{"formula": "gallium mononitride (GaN)", "case": "H in an interstitial position complexed with Fe incorporated on the Ga sublattice (H_i–Fe_Ga), charge +1, spin 5/2, about C3v symmetry, nucleus: Ga with 4 N at 1.90 to 2.01 Å and 1 Fe at 2.65 Å, 2.65 Å from the atom with the most spin, mean of 3 alike", "xc": "r2SCAN on HSE06 geometries", "remark": "the isotropic part lacks core polarization; in a test radical the isotropic part was over 25% off the all-electron value", "A_iso(⁶⁹Ga) [MHz]": 1.43, "Ga-69 dipolar hyperfine constant A_dip (A∥ = A_iso + 2A_dip) [MHz]": 0.86}